Calculated properties

Task: estimate the WC result for rhombohedral MoTaCN in R3m.
Answer: DOS within ~0.2 eV of EF 0.349 states/eV per atom and mean magnitude of the group velocity on the Fermi surface 5.768 10⁵ m/s

Task: estimate the WC result for monoclinic Cd₂SSe in C2/m.
Answer: DOS within ~0.2 eV of EF 0.077 states/eV per atom

Task: estimate the PBE result for hexagonal MoVN₂ in P6₃/mmc.
Answer: DOS within ~0.2 eV of EF 0.299 states/eV per atom

Task: estimate the PBEsol result for hexagonal ZnAu in P6₃/mmc (remark: doubtful).
Answer: DOS within ~0.2 eV of EF 0.272 states/eV per atom and mean magnitude of the group velocity on the Fermi surface 10.35 10⁵ m/s

Task: estimate the optB88-vdW result for monoclinic Sn₃Ge₇ in Cm.
Answer: DOS within ~0.2 eV of EF 0.090 states/eV per atom

Q: What does LDA (VWN) give for orthorhombic WB₄ (tungsten tetraboride) in Immm (-1.5% (001) biaxial strain)?
A: The DOS within ~0.2 eV of EF is 0.086 states/eV per atom.

Task: estimate the PBEsol result for hexagonal WHfN₂ in P-6m2.
Answer: DOS within ~0.2 eV of EF 0.318 states/eV per atom and mean magnitude of the group velocity on the Fermi surface 2.740 10⁵ m/s

Q: What does r2SCAN give for B2 CoAl in Pm-3m (+2% uniaxial strain along [111])?
A: The DOS within ~0.2 eV of EF is 0.368 states/eV per atom, the mean magnitude of the group velocity on the Fermi surface is 3.179 10⁵ m/s, the strain energy per atom is 4.848 meV per atom and the uniaxial normal stress (compression negative) is 6.948 GPa.

Task: estimate the PBEsol result for cubic Co₄MoNb in F-43m (+3% uniaxial deformation along [111], cell otherwise fixed).
Answer: DOS within ~0.2 eV of EF 1.785 states/eV per atom and uniaxial normal stress (compression negative) 11.89 GPa

Task: estimate the PBEsol result for Ni in Fm-3m.
Answer: DOS within ~0.2 eV of EF 1.624 states/eV per atom, mean magnitude of the group velocity on the Fermi surface 2.903 10⁵ m/s, spin polarization around the Fermi energy -78.79 % and highest spin magnetic moment among all atomic sites 0.662 μB
Experimentally, it has an ordered moment of 0.6 μB (fcc, for Ni, 0 K, neutron diffraction).

Q: What does rev-vdW-DF2 give for trigonal GePbCSn in P3m1?
A: The DOS within ~0.2 eV of EF is 0.310 states/eV per atom.

Q: What does r2SCAN give for tetragonal GeBiInS₄ in I-4m2 (at a pressure of 2 GPa)?
A: The DOS within ~0.2 eV of EF is 0.060 states/eV per atom.

Task: estimate the vdW-DF-cx result for tetragonal Cu₂Co in I4/mmm (+1% (110) biaxial strain).
Answer: DOS within ~0.2 eV of EF 0.834 states/eV per atom, mean magnitude of the group velocity on the Fermi surface 3.507 10⁵ m/s, spin polarization around the Fermi energy -61.49 %, highest spin magnetic moment among all atomic sites 1.537 μB, strain energy per atom 0.906 meV per atom and average in-plane normal stress (+ tensile, − compressive) 1.398 GPa

Task: estimate the PBE result for Fe2PtPd3Ni2 in Amm2.
Answer: DOS within ~0.2 eV of EF 0.739 states/eV per atom, spin polarization around the Fermi energy -60.06 % and highest spin magnetic moment among all atomic sites 3.231 μB

Q: What does PBEsol give for orthorhombic VNbN₂ in Pmm2 (+1.5% (001) biaxial strain)?
A: The DOS within ~0.2 eV of EF is 0.130 states/eV per atom, the strain energy per atom is 9.879 meV per atom and the average in-plane normal stress (+ tensile, − compressive) is 10.81 GPa.

Task: estimate the PBEsol result for TaNb2CN2 in P-6m2.
Answer: DOS within ~0.2 eV of EF 0.399 states/eV per atom